First-principles data

Compound & Case & Method & Remark & Isotropic hyperfine constant a of the ¹H nucleus [MHz] & ¹H anisotropic hyperfine constant b (A∥ = a + 2b) [MHz] & net spin within the atom's Voronoi cell [electrons] \\
\hline
beta-Ga$_{2}$O$_{3}$ & defect pair of a Zn dopant on a Ga site and a H interstitial defect (Zn$_{Ga}$–H$_{i}$), charge +1, spin 1/2, on the Ga site with 4 O at a mean 1.84 Å, about C1 symmetry, nucleus: H with 1 O at 1.02 Å, part of the defect, 3.27 Å from the atom with the most spin & PBEsol on HSE06 geometries & - & 0.03 & 1.35 & 0.000 \\
anatase (TiO$_{2}$) & defect pair of a Mg dopant on a Ti site and a H interstitial defect (Mg$_{Ti}$–H$_{i}$), charge 0, spin 1/2, about Cs symmetry, nucleus: H with 1 O at 0.97 Å, part of the defect, 4.58 Å from the atom with the most spin & PBEsol on HSE06 geometries & this charge is never the stable one & -0.01 & 0.61 & 0.000 \\
Ga1 N1 & defect pair of a Ca dopant on a Ga site and a H interstitial defect (Ca$_{Ga}$–H$_{i}$), charge +1, spin 1/2, about C1 symmetry, nucleus: H with 1 N at 1.02 Å, part of the defect, 4.76 Å from the atom with the most spin & PBEsol on HSE06 geometries & - & 0.00 & 0.33 & 0.000 \\